Computed values

When N on O's site next to a vacancy of O in bixbyite In2O3 (Ia-3) (net spin 0 μB at charge +3 and 1 μB at charge +2, in a metastable form at charge +2) is calculated with DD-r2SCAN (remark: one charge is never the lowest (negative U); the pair isn't bound at some charges; such values missed their lab check), the vertical photoionization energy (electron release from charge +2) is 1.29 eV.